{"compound": "RP Sr₄Ti₃O₁₀", "system": "(001) film at -0.5% biaxial strain, space group Cmce, the ideal Ruddlesden-Popper cell's axes a ≤ b, single domain at 0 K and fixed strain", "method": "r2SCAN+rVV10 with PBEsol's Born charges and ε∞", "remark": "this method missed its lab check", "permittivity between fields of ±1 MV/cm (normal to the film)": 40.0, "polarization induced by 1 MV/cm (normal to the film) [μC/cm²]": 3.45, "energy density stored at 1 MV/cm (normal to the film) [J/cm³]": 1.72}
{"compound": "perovskite-type SrTiO₃ in which zirconium replaces 2 of the titanium atoms in 8 formula units", "system": "one quasi-random cell, stress-free, space group Cc, pseudocubic axes a ≤ b ≤ c, single domain at 0 K and fixed strain", "method": "PBEsol", "remark": "the same calculation in r2SCAN+rVV10 missed its lab check; seems to include a switch that may be irreversible; the cell is polar, so this may be a frozen ferroelectric's response; omits the quantum motion that keeps real SrTiO3 non-polar", "permittivity between fields of ±1 MV/cm (along b)": 189, "polarization induced by 1 MV/cm (along b, in the stiffer sense) [μC/cm²]": 7.98, "energy density stored at 1 MV/cm (along b, in the stiffer sense) [J/cm³]": 3.49, "polarization induced by 1 MV/cm (along b, in the softer sense) [μC/cm²]": 25.24, "energy density stored at 1 MV/cm (along b, in the softer sense) [J/cm³]": 3.55}